We ran HISS on near-interfacial H_i defect in an a-HfO2/a-InGa3Zn2O8 stack (3.3 Å into the amorphous InGa3Zn2O8 from interface 2, bonded to 1 O at charge +1, bonded to 1 O at charge -1) (remark: one site in one model; one charge is only metastable; the glass itself may hold the carrier; includes a wider rearrangement of the stack; the H stays a proton, with its electrons on the stack's own atoms; not converged with the cell's size; its depth differs with its charge; the same calculation in HSE06 missed its lab check) and found that its (+1/-1) charge transition level above the VBM of amorphous InGa3Zn2O8 is 4.42 eV.